First-principles data

[HSE06@PBE] MgHg3S4 [Pm]: calculated electronic band gap = 1.17 eV
[rev-vdW-DF2] BAs [P63/mmc] (remark: doubtful): GH = 39.72 GPa, polycrystalline Young's modulus (Hill) = 97.70 GPa, single-crystal elastic constant C11 = 336.3 GPa, single-crystal elastic constant C12 = 96.22 GPa, single-crystal elastic constant C13 = -0.31 GPa, single-crystal elastic constant C33 = 24.34 GPa; vs observed: BAs (cubic, F-43m): shear modulus = 128 GPa, Young's modulus = 388 GPa (single crystal)
[AM05] NbK2SbO6 [Fm-3m]: average electron effective mass = 0.33 m₀
[DFT-r2SCAN] TaAs [I41md], under biaxial strain of -1.5% in the (110) plane: average volume per atom = 17.0 A^3/atom